[r²SCAN+rVV10] SnS2O6F2 (P21/c): C46 = 2.4 GPa
[r²SCAN] cubic HfZrW4 (F-43m): C11 = 339 GPa, C12 = 171 GPa, C44 = 107 GPa
[r²SCAN] tetragonal Ti8IrPd3 (P4/mmm): C11 = 256 GPa, C12 = 111 GPa, C13 = 134 GPa, C33 = 189 GPa, C44 = 95.5 GPa, C66 = 78.3 GPa
[r²SCAN] Ca2Ir2InGa3 (Cm): C44 = 63.9 GPa, C55 = 35.3 GPa, C66 = 29.4 GPa, C15 = 2.5 GPa, C25 = 0.8 GPa, C35 = -3.0 GPa